Computed values

Ba2BiLaO6 (C2/m) / a learned potential, on slabs that it relaxed and DFT didn't / weighted surface energy ⟨γ⟩ from the Wulff construction (slabs optimised with an ML potential, not with DFT): 1.06 J m⁻² / fractional contribution of the dominant facet family to the Wulff surface area, using MLFF-relaxed rather than DFT-relaxed slabs: 28 % / flatness of the equilibrium crystal shape from slabs relaxed with a machine-learning potential rather than DFT: 1.01 / equilibrium morphology elongation (slabs optimised with an ML potential, not with DFT): 1.08 / ECS sphericity from MLFF-relaxed slabs without DFT relaxation: 0.94
Cu3RuSc4 (P4/mmm) / a learned potential, on slabs that it relaxed and DFT didn't / weighted surface energy ⟨γ⟩ from the Wulff construction (slabs optimised with an ML potential, not with DFT): 1.82 J m⁻² / fractional contribution of the dominant facet family to the Wulff surface area, using MLFF-relaxed rather than DFT-relaxed slabs: 29 % / flatness of the equilibrium crystal shape from slabs relaxed with a machine-learning potential rather than DFT: 1.131 / equilibrium morphology elongation (slabs optimised with an ML potential, not with DFT): 1 / ECS sphericity from MLFF-relaxed slabs without DFT relaxation: 0.97
In2O6SnZn (R3) / a learned potential, on slabs that it relaxed and DFT didn't / weighted surface energy ⟨γ⟩ from the Wulff construction (slabs optimised with an ML potential, not with DFT): 1.56 J m⁻² / fractional contribution of the dominant facet family to the Wulff surface area, using MLFF-relaxed rather than DFT-relaxed slabs: 24 % / flatness of the equilibrium crystal shape from slabs relaxed with a machine-learning potential rather than DFT: 1.18 / equilibrium morphology elongation (slabs optimised with an ML potential, not with DFT): 1 / ECS sphericity from MLFF-relaxed slabs without DFT relaxation: 0.957
beta-magnesium molybdate (C2/m) / a learned potential, on slabs that it relaxed and DFT didn't / weighted surface energy ⟨γ⟩ from the Wulff construction (slabs optimised with an ML potential, not with DFT): 0.44 J m⁻² / fractional contribution of the dominant facet family to the Wulff surface area, using MLFF-relaxed rather than DFT-relaxed slabs: 70 % / flatness of the equilibrium crystal shape from slabs relaxed with a machine-learning potential rather than DFT: 1.02 / equilibrium morphology elongation (slabs optimised with an ML potential, not with DFT): 1.552 / ECS sphericity from MLFF-relaxed slabs without DFT relaxation: 0.80
O5Sr2W (Pnma) / a learned potential, on slabs that it relaxed and DFT didn't / weighted surface energy ⟨γ⟩ from the Wulff construction (slabs optimised with an ML potential, not with DFT): 0.87 J m⁻² / fractional contribution of the dominant facet family to the Wulff surface area, using MLFF-relaxed rather than DFT-relaxed slabs: 38 % / flatness of the equilibrium crystal shape from slabs relaxed with a machine-learning potential rather than DFT: 1.08 / equilibrium morphology elongation (slabs optimised with an ML potential, not with DFT): 1.33 / ECS sphericity from MLFF-relaxed slabs without DFT relaxation: 0.923
AlGa2InO6 (Pna21) / a learned potential, on slabs that it relaxed and DFT didn't / weighted surface energy ⟨γ⟩ from the Wulff construction (slabs optimised with an ML potential, not with DFT): 1.57 J m⁻² / fractional contribution of the dominant facet family to the Wulff surface area, using MLFF-relaxed rather than DFT-relaxed slabs: 35 % / flatness of the equilibrium crystal shape from slabs relaxed with a machine-learning potential rather than DFT: 1 / equilibrium morphology elongation (slabs optimised with an ML potential, not with DFT): 1.19 / ECS sphericity from MLFF-relaxed slabs without DFT relaxation: 0.94
Mg2Al2S5 (P-3m1) / a learned potential, on slabs that it relaxed and DFT didn't / weighted surface energy ⟨γ⟩ from the Wulff construction (slabs optimised with an ML potential, not with DFT): 0.23 J m⁻² / fractional contribution of the dominant facet family to the Wulff surface area, using MLFF-relaxed rather than DFT-relaxed slabs: 73 % / flatness of the equilibrium crystal shape from slabs relaxed with a machine-learning potential rather than DFT: 5.05 / equilibrium morphology elongation (slabs optimised with an ML potential, not with DFT): 1 / ECS sphericity from MLFF-relaxed slabs without DFT relaxation: 0.60
AgCr4GaS8 (F-43m) / a learned potential, on slabs that it relaxed and DFT didn't / weighted surface energy ⟨γ⟩ from the Wulff construction (slabs optimised with an ML potential, not with DFT): 0.85 J m⁻² / fractional contribution of the dominant facet family to the Wulff surface area, using MLFF-relaxed rather than DFT-relaxed slabs: 60 % / flatness of the equilibrium crystal shape from slabs relaxed with a machine-learning potential rather than DFT: 1 / equilibrium morphology elongation (slabs optimised with an ML potential, not with DFT): 1 / ECS sphericity from MLFF-relaxed slabs without DFT relaxation: 0.94
AlLu3O6 (Cmc21) / a learned potential, on slabs that it relaxed and DFT didn't / weighted surface energy ⟨γ⟩ from the Wulff construction (slabs optimised with an ML potential, not with DFT): 1.49 J m⁻² / fractional contribution of the dominant facet family to the Wulff surface area, using MLFF-relaxed rather than DFT-relaxed slabs: 40 % / flatness of the equilibrium crystal shape from slabs relaxed with a machine-learning potential rather than DFT: 1.16 / equilibrium morphology elongation (slabs optimised with an ML potential, not with DFT): 1.32 / ECS sphericity from MLFF-relaxed slabs without DFT relaxation: 0.90
Ta5Ga3 (I4/mcm), face: (0 0 1) / a learned potential, on slabs that it relaxed and DFT didn't / weighted surface energy ⟨γ⟩ from the Wulff construction (slabs optimised with an ML potential, not with DFT): 2.69 J m⁻² / fractional contribution of the dominant facet family to the Wulff surface area, using MLFF-relaxed rather than DFT-relaxed slabs: 33 % / flatness of the equilibrium crystal shape from slabs relaxed with a machine-learning potential rather than DFT: 1.07 / equilibrium morphology elongation (slabs optimised with an ML potential, not with DFT): 1 / ECS sphericity from MLFF-relaxed slabs without DFT relaxation: 0.98 / Wulff area fraction of {001} from slabs relaxed with a machine-learned potential and not with DFT: 2 %
Mg2S3Zn (Cmc21) / a learned potential, on slabs that it relaxed and DFT didn't / weighted surface energy ⟨γ⟩ from the Wulff construction (slabs optimised with an ML potential, not with DFT): 0.75 J m⁻² / fractional contribution of the dominant facet family to the Wulff surface area, using MLFF-relaxed rather than DFT-relaxed slabs: 26 % / flatness of the equilibrium crystal shape from slabs relaxed with a machine-learning potential rather than DFT: 1 / equilibrium morphology elongation (slabs optimised with an ML potential, not with DFT): 1.54 / ECS sphericity from MLFF-relaxed slabs without DFT relaxation: 0.92
Ni2Re (Immm) / a learned potential, on slabs that it relaxed and DFT didn't / weighted surface energy ⟨γ⟩ from the Wulff construction (slabs optimised with an ML potential, not with DFT): 3.05 J m⁻² / fractional contribution of the dominant facet family to the Wulff surface area, using MLFF-relaxed rather than DFT-relaxed slabs: 33 % / flatness of the equilibrium crystal shape from slabs relaxed with a machine-learning potential rather than DFT: 1 / equilibrium morphology elongation (slabs optimised with an ML potential, not with DFT): 1.002 / ECS sphericity from MLFF-relaxed slabs without DFT relaxation: 0.95
Fe2Co2Al7 (C2/m) / a learned potential, on slabs that it relaxed and DFT didn't / weighted surface energy ⟨γ⟩ from the Wulff construction (slabs optimised with an ML potential, not with DFT): 2.02 J m⁻² / fractional contribution of the dominant facet family to the Wulff surface area, using MLFF-relaxed rather than DFT-relaxed slabs: 15 % / flatness of the equilibrium crystal shape from slabs relaxed with a machine-learning potential rather than DFT: 1.03 / equilibrium morphology elongation (slabs optimised with an ML potential, not with DFT): 1.116 / ECS sphericity from MLFF-relaxed slabs without DFT relaxation: 0.97
AlHfPt (P-62c) / a learned potential, on slabs that it relaxed and DFT didn't / weighted surface energy ⟨γ⟩ from the Wulff construction (slabs optimised with an ML potential, not with DFT): 2.279 J m⁻² / fractional contribution of the dominant facet family to the Wulff surface area, using MLFF-relaxed rather than DFT-relaxed slabs: 44 % / flatness of the equilibrium crystal shape from slabs relaxed with a machine-learning potential rather than DFT: 1.09 / equilibrium morphology elongation (slabs optimised with an ML potential, not with DFT): 1 / ECS sphericity from MLFF-relaxed slabs without DFT relaxation: 0.97
shimazakiite-4O (dicalcium diborate) / a learned potential, on slabs that it relaxed and DFT didn't / weighted surface energy ⟨γ⟩ from the Wulff construction (slabs optimised with an ML potential, not with DFT): 1.05 J m⁻² / fractional contribution of the dominant facet family to the Wulff surface area, using MLFF-relaxed rather than DFT-relaxed slabs: 17 % / flatness of the equilibrium crystal shape from slabs relaxed with a machine-learning potential rather than DFT: 1.69 / equilibrium morphology elongation (slabs optimised with an ML potential, not with DFT): 1.269 / ECS sphericity from MLFF-relaxed slabs without DFT relaxation: 0.88
Sc2Te (Pnma) / a learned potential, on slabs that it relaxed and DFT didn't / weighted surface energy ⟨γ⟩ from the Wulff construction (slabs optimised with an ML potential, not with DFT): 1.143 J m⁻² / fractional contribution of the dominant facet family to the Wulff surface area, using MLFF-relaxed rather than DFT-relaxed slabs: 14 % / flatness of the equilibrium crystal shape from slabs relaxed with a machine-learning potential rather than DFT: 1.1 / equilibrium morphology elongation (slabs optimised with an ML potential, not with DFT): 1.05 / ECS sphericity from MLFF-relaxed slabs without DFT relaxation: 0.97
La4S22Y11 (C2/m) / a learned potential, on slabs that it relaxed and DFT didn't / weighted surface energy ⟨γ⟩ from the Wulff construction (slabs optimised with an ML potential, not with DFT): 0.93 J m⁻² / fractional contribution of the dominant facet family to the Wulff surface area, using MLFF-relaxed rather than DFT-relaxed slabs: 17 % / flatness of the equilibrium crystal shape from slabs relaxed with a machine-learning potential rather than DFT: 1 / equilibrium morphology elongation (slabs optimised with an ML potential, not with DFT): 1.03 / ECS sphericity from MLFF-relaxed slabs without DFT relaxation: 0.93
N3Y4 (R-3m) / a learned potential, on slabs that it relaxed and DFT didn't / weighted surface energy ⟨γ⟩ from the Wulff construction (slabs optimised with an ML potential, not with DFT): 1.30 J m⁻² / fractional contribution of the dominant facet family to the Wulff surface area, using MLFF-relaxed rather than DFT-relaxed slabs: 69 % / flatness of the equilibrium crystal shape from slabs relaxed with a machine-learning potential rather than DFT: 1.167 / equilibrium morphology elongation (slabs optimised with an ML potential, not with DFT): 1 / ECS sphericity from MLFF-relaxed slabs without DFT relaxation: 0.86
kagome-staircase nickel orthovanadate / a learned potential, on slabs that it relaxed and DFT didn't / weighted surface energy ⟨γ⟩ from the Wulff construction (slabs optimised with an ML potential, not with DFT): 1.18 J m⁻² / fractional contribution of the dominant facet family to the Wulff surface area, using MLFF-relaxed rather than DFT-relaxed slabs: 37 % / flatness of the equilibrium crystal shape from slabs relaxed with a machine-learning potential rather than DFT: 1.03 / equilibrium morphology elongation (slabs optimised with an ML potential, not with DFT): 1.088 / ECS sphericity from MLFF-relaxed slabs without DFT relaxation: 0.95
V2AlB6 (P6/mmm) / a learned potential, on slabs that it relaxed and DFT didn't / weighted surface energy ⟨γ⟩ from the Wulff construction (slabs optimised with an ML potential, not with DFT): 2.33 J m⁻² / fractional contribution of the dominant facet family to the Wulff surface area, using MLFF-relaxed rather than DFT-relaxed slabs: 50 % / flatness of the equilibrium crystal shape from slabs relaxed with a machine-learning potential rather than DFT: 1.759 / equilibrium morphology elongation (slabs optimised with an ML potential, not with DFT): 1 / ECS sphericity from MLFF-relaxed slabs without DFT relaxation: 0.89
Co2O(PO4) (I41/amd), face: (0 0 1) / a learned potential, on slabs that it relaxed and DFT didn't / weighted surface energy ⟨γ⟩ from the Wulff construction (slabs optimised with an ML potential, not with DFT): 1.13 J m⁻² / fractional contribution of the dominant facet family to the Wulff surface area, using MLFF-relaxed rather than DFT-relaxed slabs: 50 % / flatness of the equilibrium crystal shape from slabs relaxed with a machine-learning potential rather than DFT: 1.37 / equilibrium morphology elongation (slabs optimised with an ML potential, not with DFT): 1 / ECS sphericity from MLFF-relaxed slabs without DFT relaxation: 0.93 / Wulff area fraction of {001} from slabs relaxed with a machine-learned potential and not with DFT: 22.7 %
Nb5Pd2 (Fmmm) / a learned potential, on slabs that it relaxed and DFT didn't / weighted surface energy ⟨γ⟩ from the Wulff construction (slabs optimised with an ML potential, not with DFT): 2.55 J m⁻² / fractional contribution of the dominant facet family to the Wulff surface area, using MLFF-relaxed rather than DFT-relaxed slabs: 34 % / flatness of the equilibrium crystal shape from slabs relaxed with a machine-learning potential rather than DFT: 1.08 / equilibrium morphology elongation (slabs optimised with an ML potential, not with DFT): 1.01 / ECS sphericity from MLFF-relaxed slabs without DFT relaxation: 0.96
InSn2S4 (P21/m) / a learned potential, on slabs that it relaxed and DFT didn't / weighted surface energy ⟨γ⟩ from the Wulff construction (slabs optimised with an ML potential, not with DFT): 0.42 J m⁻² / fractional contribution of the dominant facet family to the Wulff surface area, using MLFF-relaxed rather than DFT-relaxed slabs: 27 % / flatness of the equilibrium crystal shape from slabs relaxed with a machine-learning potential rather than DFT: 1.183 / equilibrium morphology elongation (slabs optimised with an ML potential, not with DFT): 1.16 / ECS sphericity from MLFF-relaxed slabs without DFT relaxation: 0.92
Dy3Lu2Se7 (C2/m) / a learned potential, on slabs that it relaxed and DFT didn't / weighted surface energy ⟨γ⟩ from the Wulff construction (slabs optimised with an ML potential, not with DFT): 0.77 J m⁻² / fractional contribution of the dominant facet family to the Wulff surface area, using MLFF-relaxed rather than DFT-relaxed slabs: 40 % / flatness of the equilibrium crystal shape from slabs relaxed with a machine-learning potential rather than DFT: 1.17 / equilibrium morphology elongation (slabs optimised with an ML potential, not with DFT): 1.01 / ECS sphericity from MLFF-relaxed slabs without DFT relaxation: 0.90
AsBiCa2O6 (Cmc21) / a learned potential, on slabs that it relaxed and DFT didn't / weighted surface energy ⟨γ⟩ from the Wulff construction (slabs optimised with an ML potential, not with DFT): 0.85 J m⁻² / fractional contribution of the dominant facet family to the Wulff surface area, using MLFF-relaxed rather than DFT-relaxed slabs: 26 % / flatness of the equilibrium crystal shape from slabs relaxed with a machine-learning potential rather than DFT: 1.15 / equilibrium morphology elongation (slabs optimised with an ML potential, not with DFT): 1.439 / ECS sphericity from MLFF-relaxed slabs without DFT relaxation: 0.90
CeMgPd (P-62m) / a learned potential, on slabs that it relaxed and DFT didn't / weighted surface energy ⟨γ⟩ from the Wulff construction (slabs optimised with an ML potential, not with DFT): 1.134 J m⁻² / fractional contribution of the dominant facet family to the Wulff surface area, using MLFF-relaxed rather than DFT-relaxed slabs: 38 % / flatness of the equilibrium crystal shape from slabs relaxed with a machine-learning potential rather than DFT: 1 / equilibrium morphology elongation (slabs optimised with an ML potential, not with DFT): 1.04 / ECS sphericity from MLFF-relaxed slabs without DFT relaxation: 0.97
Co2O7Rb6 (P21/c) / a learned potential, on slabs that it relaxed and DFT didn't / weighted surface energy ⟨γ⟩ from the Wulff construction (slabs optimised with an ML potential, not with DFT): 0.41 J m⁻² / fractional contribution of the dominant facet family to the Wulff surface area, using MLFF-relaxed rather than DFT-relaxed slabs: 27 % / flatness of the equilibrium crystal shape from slabs relaxed with a machine-learning potential rather than DFT: 1.18 / equilibrium morphology elongation (slabs optimised with an ML potential, not with DFT): 1.06 / ECS sphericity from MLFF-relaxed slabs without DFT relaxation: 0.93
ZnSnBi2 (I-42d), face: (0 0 1) / a learned potential, on slabs that it relaxed and DFT didn't / weighted surface energy ⟨γ⟩ from the Wulff construction (slabs optimised with an ML potential, not with DFT): 0.50 J m⁻² / fractional contribution of the dominant facet family to the Wulff surface area, using MLFF-relaxed rather than DFT-relaxed slabs: 23 % / flatness of the equilibrium crystal shape from slabs relaxed with a machine-learning potential rather than DFT: 1.01 / equilibrium morphology elongation (slabs optimised with an ML potential, not with DFT): 1 / ECS sphericity from MLFF-relaxed slabs without DFT relaxation: 0.98 / Wulff area fraction of {001} from slabs relaxed with a machine-learned potential and not with DFT: 0.00 %
SrNiZn (C2/m) / a learned potential, on slabs that it relaxed and DFT didn't / weighted surface energy ⟨γ⟩ from the Wulff construction (slabs optimised with an ML potential, not with DFT): 0.81 J m⁻² / fractional contribution of the dominant facet family to the Wulff surface area, using MLFF-relaxed rather than DFT-relaxed slabs: 30 % / flatness of the equilibrium crystal shape from slabs relaxed with a machine-learning potential rather than DFT: 1.29 / equilibrium morphology elongation (slabs optimised with an ML potential, not with DFT): 1.09 / ECS sphericity from MLFF-relaxed slabs without DFT relaxation: 0.92
LaTiSb3 (Pbcm), face: (1 0 0) / a learned potential, on slabs that it relaxed and DFT didn't / weighted surface energy ⟨γ⟩ from the Wulff construction (slabs optimised with an ML potential, not with DFT): 1.07 J m⁻² / fractional contribution of the dominant facet family to the Wulff surface area, using MLFF-relaxed rather than DFT-relaxed slabs: 18 % / flatness of the equilibrium crystal shape from slabs relaxed with a machine-learning potential rather than DFT: 1.17 / equilibrium morphology elongation (slabs optimised with an ML potential, not with DFT): 1.03 / ECS sphericity from MLFF-relaxed slabs without DFT relaxation: 0.97 / Wulff area fraction of {100} from slabs relaxed with a machine-learned potential and not with DFT: 7 %
Bi7Cs3Se12 (Cm) / a learned potential, on slabs that it relaxed and DFT didn't / weighted surface energy ⟨γ⟩ from the Wulff construction (slabs optimised with an ML potential, not with DFT): 0.37 J m⁻² / fractional contribution of the dominant facet family to the Wulff surface area, using MLFF-relaxed rather than DFT-relaxed slabs: 18 % / flatness of the equilibrium crystal shape from slabs relaxed with a machine-learning potential rather than DFT: 1.27 / equilibrium morphology elongation (slabs optimised with an ML potential, not with DFT): 1.04 / ECS sphericity from MLFF-relaxed slabs without DFT relaxation: 0.93
BaRu4Sb12 (Im-3) / a learned potential, on slabs that it relaxed and DFT didn't / weighted surface energy ⟨γ⟩ from the Wulff construction (slabs optimised with an ML potential, not with DFT): 1.19 J m⁻² / fractional contribution of the dominant facet family to the Wulff surface area, using MLFF-relaxed rather than DFT-relaxed slabs: 34 % / flatness of the equilibrium crystal shape from slabs relaxed with a machine-learning potential rather than DFT: 1 / equilibrium morphology elongation (slabs optimised with an ML potential, not with DFT): 1 / ECS sphericity from MLFF-relaxed slabs without DFT relaxation: 0.95